{"compound": "non-crystalline Si20.1Al19.3O43N17.5", "method": "r²SCAN with HSE06's shift", "remark": "a learned potential made the glass", "theoretical Tauc band gap [eV]": 5.442, "refractive index n at λ = 633 nm": 1.724}
{"compound": "amorphous C58Si42 at 2.608 g/cm³", "method": "r²SCAN+rVV10", "remark": "a learned potential made the glass", "Cahill-Watson-Pohl minimum thermal conductivity at T = 300 K [W/mK]": 1.6, "high-temperature minimum thermal conductivity (Cahill model) [W/mK]": 2.4, "longitudinal sound velocity [km/s]": 10.2, "shear sound velocity [km/s]": 6.31}